According to scalar-relativistic CCSD(T), an isolated system of one neutral manganese atom and one neutral strontium atom (spin-polarized (unrestricted), lowest state found) (remark: unlike r2SCAN's) has a N↑ − N↓ at 0.35 Å separation of 1.
At the HSE06 on r²SCAN geometries level, a Zn atom (bonded to 4 O and 1 H; to 4 O without the defect; 1.68 Å from the defect) at an O vacancy holding two H (charge 0; as two H on metals; the missing O was bonded to 2 Ga and 1 Zn; nearest metals Ga at 1.8 Å, Zn at 2.0 Å, Zn at 2.5 Å, Zn at 2.6 Å and Zn at 3.5 Å) in a-Ga-Zn-O (cation ratio Ga:Zn = 1:2) (remark: such values missed their lab check; a learned potential made the glass; includes a lasting rearrangement of the glass) shows a C_Q(⁶⁷Zn) of -10.9 MHz.